Simulation summary

r²SCAN gives hydrogen at the arsenic position in zinc blende GaAs (space group F-43m, No. 216) (uncharged defect, hydrogen relaxed away from the ideal site, effectively an interstitial with an adjacent vacancy) (remark: rough, as an atom is too loosely held to be harmonic) a stretching force constant between H and Ga (the nearest Ga among the neighbors of H and of its starting site) of 10.8 eV/Å², a stretching force constant between H and Ga (the 2nd to 3rd nearest Ga among the neighbors of H and of its starting site) of 0.0 eV/Å², a stretching force constant between H and Ga (the 4th nearest Ga among the neighbors of H and of its starting site) of -0.6 eV/Å² and a stretching force constant between H and As (the 2 nearest As among the neighbors of H and of its starting site) of 0.7 eV/Å².
RPBE ΔSCF on r2SCAN+rVV10 geometries predicts that an N atom (bonded to 2 H and C, and to Rh of the surface) of intact adsorbed aniline on bare Rh(111) (coverage 1.01 per nm²) (remark: not checked against measurements) has a core-level N 1s binding-energy shift (relative to N bonded to 2 H and C in gaseous aniline, after adding the adsorbate-free surface's work function) of 0.03 eV.